{"formula": "InGa4P2Sb3", "sg": "Cm", "case": "Pb_Ga defect (next to 1 P and 3 Sb), 1 in 12", "xc": "r²SCAN", "lattice constant a [Å]": 7.237, "lattice constant b [Å]": 21.65, "lattice constant c [Å]": 4.209, "mean distance from the doped site to its 4 nearest neighbours [Å]": 2.861, "change in volume per atom [%]": 2.502}
{"formula": "Ta4NiAl", "sg": "P4/mcc", "xc": "r²SCAN", "density of states within about 0.4 eV of the Fermi level [states/eV per atom]": 0.689}
{"formula": "barium magnesium hydride BaMgH4", "sg": "Cmcm", "xc": "HISS", "calculated band gap [eV]": 3.71}
{"formula": "niobium tungsten chromium nitride Nb4WCr3N4", "sg": "P4mm", "case": "Va_Nb[0] defect (site 2 of 4), 48-atom cell, from the pure elements", "xc": "r2SCAN+rVV10", "formation energy [eV]": 3.68}
{"formula": "Al2B4PAs5", "sg": "Cm", "case": "Si_As defect (site 3 of 5), 1 in 15", "xc": "vdW-DF2", "substitution energy [eV]": 0.18}
{"formula": "Au2Ag intermetallic", "sg": "I4/mmm", "case": "(001)-oriented surface, 12.3 Å film", "xc": "optB86b-vdW", "work function [eV]": 5.20}
{"formula": "AgBiSBr2", "sg": "Cmcm", "case": "neutral Bi-on-Ag antisite, 30-atom cell", "xc": "r²SCAN", "remark": "doubtful", "net spin moment of the cell [μB]": 0.500, "largest spin moment on one atom [μB]": 0.172}
{"formula": "americium(III) chloride", "sg": "P63/m", "case": "O_i[0] defect, 24-atom cell", "xc": "HSE06", "net spin moment of the cell [μB]": 34, "largest spin moment on one atom [μB]": 5.780}
{"formula": "In3Al2N2P3", "sg": "Imm2", "xc": "WC", "remark": "doubtful: it includes the strain energy of another functional's geometry", "formation energy [eV/atom]": -0.30}
{"formula": "MgTaOs2", "sg": "P4/mmm", "xc": "r²SCAN", "lattice constant a [Å]": 3.150, "lattice constant c [Å]": 6.228, "density [g/cm³]": 15.74, "mean distance to the nearest neighbour [Å]": 2.708, "mean distance from Ta to its 8 nearest neighbours [Å]": 2.698}
{"formula": "iron hafnium silicide Fe2Hf3Si4", "sg": "C2/m", "case": "(010)-oriented surface, 5.8 Å film", "xc": "PBEsol", "work function [eV]": 4.55}
{"formula": "ZrNb2C2", "sg": "Immm", "case": "(100) surface, 4.8 Å film", "xc": "BEEF-vdW", "remark": "doubtful: it includes the strain energy of another functional's geometry", "surface energy [J/m2]": 3.11}